Calculated properties

the scandium indium oxide ScInO3 (R32) was studied in r²SCAN+rVV10, where its calculated minimum direct energy gap equals 3.707 eV. the V-Fe-Bi compound VFeBi (F-43m) was studied in PET-OMat-S (machine-learned potential), where its incompressibility equals 144 GPa. α-lithium aluminate (R-3m) was studied in PBEsol, where its hole effective mass (harmonic mean over directions) equals 1.716 mₑ. Within PBE, the silver tantalum niobium oxide Ag2TaNbO6 (R3) (+3% biaxial strain in the (0001) plane) is found to have an E(ε) − E(0) of 14.88 meV per atom and a mean biaxial stress (tension positive) of 6.000 GPa. AlScHf2O7 (C2) was studied in optB88-vdW (remark: doubtful: it includes the strain energy of another functional's geometry), where its formation energy per atom equals -3.64 eV atom⁻¹. the tin zinc oxide Sn4ZnO5 (R-3m) was studied in PBE, where its density of electronic states g(E) within roughly 0.2 eV on either side of the Fermi level equals 0.072 states/eV per atom. Within r2SCAN, vacancy-ordered double perovskite cesium hexachloropalladate(IV) is found to have an electron effective mass m* of 1.14 mₑ. Within PET-OMAD-S+D3(BJ) (machine-learned potential), Mg6SnS4Te3 (Immm) is found to have a cell volume per atom of 21.0 Å³/atom. Within PBEsol, CoPtNi2Al4 (I4/mmm) (-0.5% biaxial strain in the (001) plane) is found to have a magnetization M of 0.11 μ_B/atom. Within TPSS, Ta2Nb4AsP5 (Cm) (+1% uniaxial strain along [001]) is found to have a cell volume per atom of 16.2 Å³/atom. Within PBE, the niobium tungsten molybdenum sulfide NbW2MoS8 (Pmm2) (remark: doubtful: it includes the strain energy of another functional's geometry) is found to have a formation energy per atom of -0.91 eV atom⁻¹. Within PBEsol, hexagonal gallium nitride is found to have an incompressibility of 189 GPa. When it is measured, the bulk modulus is 188 GPa (hexagonal).